Relaxed structures from a DFT study of Al(N(CH3)2)Cl2 adsorbed on Al-terminated NiAl(100)

They can include metastable forms and reference structures, such as a clean host or a free molecule. Learned potentials proposed many of the starting structures, and made any amorphous part.

A slab (Al49C2Cl2H6NNi36), relaxed in rev-vdW-DF2 with the first 48 atoms held:
96
Lattice="10.3862 0 0 -3.9947 9.5872 0 0 0 25" pbc="T T F"
Al 1.997 0.4 6
Al 5.992 1.198 6
Al -0.399 1.997 6
Al 3.595 2.796 6
Al 7.59 3.595 6
Al 1.198 4.394 6
Al 5.193 5.193 6
Al -1.198 5.992 6
Al 2.796 6.791 6
Al 6.791 7.59 6
Al 0.399 8.389 6
Al 4.394 9.188 6
Ni 0 0 7.44
Ni 3.995 0.799 7.44
Ni 7.989 1.598 7.44
Ni 1.598 2.397 7.44
Ni 5.593 3.196 7.44
Ni -0.799 3.995 7.44
Ni 3.196 4.794 7.44
Ni 7.19 5.593 7.44
Ni 0.799 6.392 7.44
Ni 4.794 7.19 7.44
Ni -1.598 7.989 7.44
Ni 2.397 8.788 7.44
Al 1.997 0.4 8.881
Al 5.992 1.198 8.881
Al -0.399 1.997 8.881
Al 3.595 2.796 8.881
Al 7.59 3.595 8.881
Al 1.198 4.394 8.881
Al 5.193 5.193 8.881
Al -1.198 5.992 8.881
Al 2.796 6.791 8.881
Al 6.791 7.59 8.881
Al 0.399 8.389 8.881
Al 4.394 9.188 8.881
Ni 0 0 10.321
Ni 3.995 0.799 10.321
Ni 7.989 1.598 10.321
Ni 1.598 2.397 10.321
Ni 5.593 3.196 10.321
Ni -0.799 3.995 10.321
Ni 3.196 4.794 10.321
Ni 7.19 5.593 10.321
Ni 0.799 6.392 10.321
Ni 4.794 7.19 10.321
Ni -1.598 7.989 10.321
Ni 2.397 8.788 10.321
Al 1.968 0.395 11.748
Al 6.004 1.209 11.784
Al -0.422 1.98 11.771
Al 3.605 2.816 11.76
Al 7.589 3.56 11.785
Al 1.21 4.402 11.75
Al 5.2 5.198 11.772
Al -1.208 5.989 11.763
Al 2.8 6.802 11.791
Al 6.786 7.586 11.76
Al 0.422 8.399 11.758
Al 4.398 9.186 11.784
Ni 3.943 0.819 13.165
Ni 1.586 2.399 13.164
Ni -0.768 3.992 13.184
Ni 0.782 6.398 13.218
Ni -1.564 8.008 13.184
Ni 5.578 3.246 13.323
Ni 3.219 4.816 13.266
Ni 7.193 5.528 13.277
Ni 4.773 7.203 13.3
Ni 2.451 8.802 13.304
Ni 6.35 9.586 13.316
Ni 8.008 1.497 13.367
Al 6.864 7.567 14.502
Al 1.995 0.41 14.588
Al 5.91 1.212 14.571
Al -0.358 2.037 14.613
Al 3.542 2.787 14.596
Al 7.649 3.549 14.607
Al 1.198 4.378 14.594
Al -1.183 5.989 14.608
Al 0.386 8.422 14.589
Al 5.193 5.23 14.665
Al 2.681 6.759 14.684
Al 4.424 9.122 14.814
N 4.405 8.902 16.832
Cl 5.283 5.497 17.003
Al 3.539 7.115 17.015
H 6.482 0.223 17.123
H 6.434 8.256 17.069
H 7.872 1.341 17.294
H 10.161 0.401 17.397
C 7.515 0.316 17.498
C 5.728 8.981 17.505
H 7.495 0.148 18.585
H 5.621 8.752 18.579
Cl 2.827 6.963 19.028

A slab (Al49C2Cl2H6NNi36), relaxed in rev-vdW-DF2 with the first 48 atoms held:
96
Lattice="10.3862 0 0 -3.9947 9.5872 0 0 0 25" pbc="T T F"
Al 1.997 0.4 6
Al 5.992 1.198 6
Al -0.399 1.997 6
Al 3.595 2.796 6
Al 7.59 3.595 6
Al 1.198 4.394 6
Al 5.193 5.193 6
Al -1.198 5.992 6
Al 2.796 6.791 6
Al 6.791 7.59 6
Al 0.399 8.389 6
Al 4.394 9.188 6
Ni 0 0 7.44
Ni 3.995 0.799 7.44
Ni 7.989 1.598 7.44
Ni 1.598 2.397 7.44
Ni 5.593 3.196 7.44
Ni -0.799 3.995 7.44
Ni 3.196 4.794 7.44
Ni 7.19 5.593 7.44
Ni 0.799 6.392 7.44
Ni 4.794 7.19 7.44
Ni -1.598 7.989 7.44
Ni 2.397 8.788 7.44
Al 1.997 0.4 8.881
Al 5.992 1.198 8.881
Al -0.399 1.997 8.881
Al 3.595 2.796 8.881
Al 7.59 3.595 8.881
Al 1.198 4.394 8.881
Al 5.193 5.193 8.881
Al -1.198 5.992 8.881
Al 2.796 6.791 8.881
Al 6.791 7.59 8.881
Al 0.399 8.389 8.881
Al 4.394 9.188 8.881
Ni 0 0 10.321
Ni 3.995 0.799 10.321
Ni 7.989 1.598 10.321
Ni 1.598 2.397 10.321
Ni 5.593 3.196 10.321
Ni -0.799 3.995 10.321
Ni 3.196 4.794 10.321
Ni 7.19 5.593 10.321
Ni 0.799 6.392 10.321
Ni 4.794 7.19 10.321
Ni -1.598 7.989 10.321
Ni 2.397 8.788 10.321
Al 3.587 2.775 11.748
Al 7.595 3.604 11.746
Al -1.196 6.008 11.743
Al 1.98 0.414 11.788
Al 5.976 1.171 11.761
Al -0.393 1.975 11.777
Al 1.202 4.381 11.765
Al 5.202 5.206 11.751
Al 2.825 6.804 11.764
Al 6.782 7.609 11.771
Al 0.391 8.395 11.79
Al 4.401 9.182 11.799
Ni 7.947 1.616 13.204
Ni 5.617 3.184 13.159
Ni -0.801 4 13.18
Ni 3.208 4.792 13.163
Ni 7.205 5.617 13.244
Ni 0.845 6.405 13.204
Ni -1.625 8.033 13.248
Ni 3.951 0.752 13.313
Ni 1.59 2.388 13.327
Ni 4.833 7.179 13.311
Ni 2.363 8.751 13.299
Ni -3.959 9.586 13.408
Al 3.644 2.841 14.508
Al -1.139 5.977 14.518
Al 5.979 1.204 14.579
Al -0.47 2.052 14.586
Al 7.579 3.617 14.601
Al 1.208 4.415 14.612
Al 5.194 5.138 14.582
Al 2.83 6.739 14.631
Al 6.818 7.552 14.645
Al 4.361 9.207 14.614
Al 2.012 0.468 14.771
Al 0.398 8.316 14.752
N 2.162 0.463 16.79
Cl 7.328 7.133 16.928
H 4.155 1.228 16.973
Al -0.975 8.277 16.965
H 0.077 0.081 17.106
H 2.862 2.467 17.098
C 3.143 1.427 17.356
H 0.595 1.758 17.428
C 0.886 0.696 17.516
H 3.169 1.34 18.454
H 1.007 0.457 18.586
Cl -0.384 7.967 18.999

A slab (Al49C2Cl2H6NNi36), relaxed in rev-vdW-DF2 with the first 48 atoms held:
96
Lattice="10.3862 0 0 -3.9947 9.5872 0 0 0 25" pbc="T T F"
Al 1.997 0.4 6
Al 5.992 1.198 6
Al -0.399 1.997 6
Al 3.595 2.796 6
Al 7.59 3.595 6
Al 1.198 4.394 6
Al 5.193 5.193 6
Al -1.198 5.992 6
Al 2.796 6.791 6
Al 6.791 7.59 6
Al 0.399 8.389 6
Al 4.394 9.188 6
Ni 0 0 7.44
Ni 3.995 0.799 7.44
Ni 7.989 1.598 7.44
Ni 1.598 2.397 7.44
Ni 5.593 3.196 7.44
Ni -0.799 3.995 7.44
Ni 3.196 4.794 7.44
Ni 7.19 5.593 7.44
Ni 0.799 6.392 7.44
Ni 4.794 7.19 7.44
Ni -1.598 7.989 7.44
Ni 2.397 8.788 7.44
Al 1.997 0.4 8.881
Al 5.992 1.198 8.881
Al -0.399 1.997 8.881
Al 3.595 2.796 8.881
Al 7.59 3.595 8.881
Al 1.198 4.394 8.881
Al 5.193 5.193 8.881
Al -1.198 5.992 8.881
Al 2.796 6.791 8.881
Al 6.791 7.59 8.881
Al 0.399 8.389 8.881
Al 4.394 9.188 8.881
Ni 0 0 10.321
Ni 3.995 0.799 10.321
Ni 7.989 1.598 10.321
Ni 1.598 2.397 10.321
Ni 5.593 3.196 10.321
Ni -0.799 3.995 10.321
Ni 3.196 4.794 10.321
Ni 7.19 5.593 10.321
Ni 0.799 6.392 10.321
Ni 4.794 7.19 10.321
Ni -1.598 7.989 10.321
Ni 2.397 8.788 10.321
Al 3.592 2.782 11.746
Al 7.589 3.59 11.739
Al 5.192 5.187 11.745
Al 1.995 0.385 11.774
Al 5.985 1.18 11.784
Al -0.411 1.985 11.769
Al 1.191 4.402 11.77
Al -1.19 6.023 11.767
Al 2.791 6.809 11.758
Al 6.822 7.614 11.776
Al 0.402 8.372 11.791
Al 4.396 9.194 11.786
Ni -0.841 4.006 13.148
Ni 5.615 3.183 13.178
Ni 3.193 4.791 13.187
Ni 7.181 5.593 13.181
Ni 4.854 7.165 13.191
Ni 0.021 0.034 13.316
Ni 3.984 0.753 13.25
Ni 7.929 1.612 13.288
Ni 1.606 2.381 13.259
Ni 0.807 6.4 13.334
Ni 2.362 8.827 13.33
Ni -1.537 8.012 13.404
Al 3.639 2.836 14.534
Al 2.88 6.766 14.515
Al 2.001 0.443 14.648
Al -0.447 2.065 14.586
Al 7.577 3.63 14.612
Al 1.18 4.369 14.604
Al 5.207 5.165 14.602
Al -1.23 5.927 14.577
Al 6.789 7.569 14.611
Al 4.41 9.176 14.59
Al 5.957 1.274 14.754
Al 0.459 8.337 14.773
N 0.589 8.402 16.792
Cl 2.284 0.988 16.933
Al 4.654 0.786 16.963
H 2.72 8.509 16.975
H 2.039 6.852 17.101
H -1.473 7.913 17.104
H -0.324 6.584 17.425
C 1.875 7.918 17.358
C -0.485 7.674 17.515
H 1.862 8.008 18.457
H -0.472 7.939 18.586
Cl 5.071 1.304 18.997

A slab (Al49C2Cl2H6NNi36), relaxed in rev-vdW-DF2 with the first 48 atoms held:
96
Lattice="10.3862 0 0 -3.9947 9.5872 0 0 0 25" pbc="T T F"
Al 1.997 0.4 6
Al 5.992 1.198 6
Al -0.399 1.997 6
Al 3.595 2.796 6
Al 7.59 3.595 6
Al 1.198 4.394 6
Al 5.193 5.193 6
Al -1.198 5.992 6
Al 2.796 6.791 6
Al 6.791 7.59 6
Al 0.399 8.389 6
Al 4.394 9.188 6
Ni 0 0 7.44
Ni 3.995 0.799 7.44
Ni 7.989 1.598 7.44
Ni 1.598 2.397 7.44
Ni 5.593 3.196 7.44
Ni -0.799 3.995 7.44
Ni 3.196 4.794 7.44
Ni 7.19 5.593 7.44
Ni 0.799 6.392 7.44
Ni 4.794 7.19 7.44
Ni -1.598 7.989 7.44
Ni 2.397 8.788 7.44
Al 1.997 0.4 8.881
Al 5.992 1.198 8.881
Al -0.399 1.997 8.881
Al 3.595 2.796 8.881
Al 7.59 3.595 8.881
Al 1.198 4.394 8.881
Al 5.193 5.193 8.881
Al -1.198 5.992 8.881
Al 2.796 6.791 8.881
Al 6.791 7.59 8.881
Al 0.399 8.389 8.881
Al 4.394 9.188 8.881
Ni 0 0 10.321
Ni 3.995 0.799 10.321
Ni 7.989 1.598 10.321
Ni 1.598 2.397 10.321
Ni 5.593 3.196 10.321
Ni -0.799 3.995 10.321
Ni 3.196 4.794 10.321
Ni 7.19 5.593 10.321
Ni 0.799 6.392 10.321
Ni 4.794 7.19 10.321
Ni -1.598 7.989 10.321
Ni 2.397 8.788 10.321
Al 2.007 0.413 11.733
Al 2.804 6.782 11.749
Al 0.404 8.415 11.733
Al 5.999 1.259 11.84
Al -0.413 2.004 11.758
Al 3.636 2.817 11.787
Al 7.555 3.58 11.837
Al 1.2 4.402 11.761
Al 5.212 5.152 11.814
Al -1.226 5.967 11.754
Al 6.785 7.545 11.753
Al 4.384 9.194 11.756
Ni -1.581 7.99 13.124
Ni 6.398 9.548 13.122
Ni 4 0.831 13.242
Ni 1.614 2.41 13.195
Ni -0.781 3.995 13.245
Ni 0.768 6.44 13.152
Ni 4.781 7.176 13.237
Ni 2.387 8.785 13.159
Ni 7.995 1.6 13.337
Ni 3.183 4.811 13.3
Ni 7.19 5.52 13.393
Ni 5.67 3.187 13.796
Al 1.977 0.342 14.539
Al -0.295 1.923 14.562
Al 3.458 2.765 14.635
Al 1.161 4.446 14.603
Al -1.161 6.066 14.568
Al 2.715 6.84 14.573
Al 6.832 7.626 14.562
Al 0.36 8.401 14.604
Al 4.434 9.146 14.595
Al 5.133 5.323 14.68
Al 6.012 0.974 14.789
Al 7.849 3.578 14.801
Al 5.688 3.066 16.331
N 7.572 3.423 16.823
H 7.865 1.318 17.048
Cl 3.468 2.52 17.003
Cl 5.033 5.312 17.003
H 7.667 5.547 17.08
H 9.308 2.317 17.407
C 8.207 2.261 17.495
C 8.018 4.629 17.564
H -1.265 4.651 17.599
H 7.945 2.26 18.567
H 7.636 4.61 18.599
